Calculated properties

According to r2SCAN, a Zn atom (neighbours O at 1.88, 1.89, 1.96 and 2.26 Å; nearest metal Ga at 2.83 Å; 3.77 Å from the defect) at interstitial H (charge +1; as a hydroxyl; nearest metals Ga at 2.2 Å, Zn at 2.3 Å, Zn at 2.4 Å, In at 3.1 Å and Ga at 3.1 Å) in low-density a-InGaZnO4 (ρ = 4.75 g/cm³) (remark: such values missed their lab check; a learned potential made the glass; includes a lasting rearrangement of the glass) has a nuclear quadrupole coupling constant C_Q of ⁶⁷Zn of 36.5 MHz and a quadrupolar asymmetry parameter ηQ of 0.28.
According to HSE06 on r2SCAN geometries, a Zn atom (bonded to 4 O at 1.94 to 2.01 Å) in a-InGaZnO (In:Ga:Zn = 3:2:1) (melt-quench model no. 2, without defects) (remark: such values missed their lab check; a learned potential made the glass) has a nuclear quadrupole coupling constant C_Q of ⁶⁷Zn of -17.2 MHz.
According to HSE06 on r2SCAN geometries, a Zn atom (bonded to 4 O; 3.85 Å from the defect) at an O vacancy (charge 0; the missing O was bonded to 2 Ga and 2 Zn; nearest metals Ga at 1.4 Å, Ga at 1.6 Å, Zn at 2.1 Å, Zn at 2.5 Å and Zn at 3.3 Å) in a-InGaZnO (In:Ga:Zn = 1:3:6) (remark: such values missed their lab check; a learned potential made the glass) has a nuclear quadrupole coupling constant C_Q of ⁶⁷Zn of 25.1 MHz.
At the r2SCAN with semicore states level, a Zn atom (bonded to 3 O at 1.84 to 1.96 Å) in amorphous In-Ga-Zn oxide (In:Ga:Zn = 2:1:1) (defect-free, quenched sample 6) (remark: such values missed their lab check; a learned potential made the glass) shows a nuclear quadrupole coupling constant C_Q of ⁶⁷Zn of 55.5 MHz.
At the r2SCAN with semicore states level, a Zn atom (bonded to 4 O at 1.90 to 2.03 Å) in amorphous Ga-Zn oxide (Ga:Zn = 2:1) (defect-free, quenched sample 1) (remark: such values missed their lab check; a learned potential made the glass) shows a nuclear quadrupole coupling constant C_Q of ⁶⁷Zn of 32.8 MHz.
At the HSE06 on r2SCAN geometries level, a Zn atom (bonded to 4 O; 3.74 Å from the defect) at interstitial H (charge +1; as a hydroxyl; nearest metals Zn at 2.3 Å, Zn at 2.4 Å, Zn at 2.5 Å, Zn at 2.6 Å and Zn at 2.7 Å) in a-InZnO (In:Zn = 1:3) (remark: such values missed their lab check; a learned potential made the glass) shows a nuclear quadrupole coupling constant C_Q of ⁶⁷Zn of 16.0 MHz.
At the r2SCAN level, a Zn atom (bonded to 5 O; 3.42 Å from the defect) at an O vacancy holding one H (charge -1; as H on metal; the missing O was bonded to 1 In, 1 Ga and 2 Zn; nearest metals In at 1.9 Å, Ga at 1.9 Å, Zn at 2.4 Å, Zn at 2.4 Å and Zn at 3.4 Å) in a-InGaZnO (In:Ga:Zn = 2:1:3) (remark: such values missed their lab check; a learned potential made the glass; it may ionize in a larger cell; metals trap two of the electrons, and in HSE06 such forms are almost never as stable as charge +1) shows a nuclear quadrupole coupling constant C_Q of ⁶⁷Zn of -22.6 MHz and a quadrupolar asymmetry parameter ηQ of 0.60.
According to HSE06 on r2SCAN geometries, a Zn atom (bonded to 4 O; 2.58 Å from the defect) at interstitial H (charge +1; as a hydroxyl; nearest metals Zn at 2.4 Å, Zn at 2.6 Å, Zn at 2.6 Å, In at 2.7 Å and In at 2.8 Å) in a-InZnO (In:Zn = 1:2) (remark: such values missed their lab check; a learned potential made the glass) has a nuclear quadrupole coupling constant C_Q of ⁶⁷Zn of 19.1 MHz.
At the HSE06 on r2SCAN geometries level, a Zn atom (bonded to 4 O at 1.89 to 2.05 Å) (the lower in coupling of 2 such) in a-GaZnO (Ga:Zn = 1:1) (melt-quench model no. 1, without defects) (remark: such values missed their lab check; a learned potential made the glass; the sign means little, as η is near 1) shows a nuclear quadrupole coupling constant C_Q of ⁶⁷Zn of -21.6 MHz.
According to r2SCAN with semicore states, a Zn atom (bonded to 4 O at 1.92 to 2.09 Å) in a-InGaZnO (In:Ga:Zn = 1:1:4) (melt-quench model no. 1, without defects) (remark: such values missed their lab check; a learned potential made the glass) has a nuclear quadrupole coupling constant C_Q of ⁶⁷Zn of 20.8 MHz.
According to LAK on r2SCAN geometries, a Zn atom (bonded to 4 O; 2.44 Å from the defect) at interstitial H (charge +1; as a hydroxyl; nearest metals Ga at 2.3 Å, Zn at 2.4 Å, Ga at 2.5 Å, Zn at 2.7 Å and Ga at 2.9 Å) in a-InGaZnO (In:Ga:Zn = 1:2:1) (remark: such values missed their lab check; a learned potential made the glass) has a nuclear quadrupole coupling constant C_Q of ⁶⁷Zn of 21.7 MHz.
At the HSE06 on r2SCAN geometries level, a Zn atom (bonded to 4 O; 2.58 Å from the defect) at interstitial H (charge +1; as a hydroxyl; nearest metals Ga at 2.4 Å, Zn at 2.6 Å, In at 2.7 Å, Ga at 2.8 Å and In at 2.9 Å) in amorphous In-Ga-Zn oxide (In:Ga:Zn = 2:2:1) (remark: such values missed their lab check; a learned potential made the glass) shows a nuclear quadrupole coupling constant C_Q of ⁶⁷Zn of -37.4 MHz.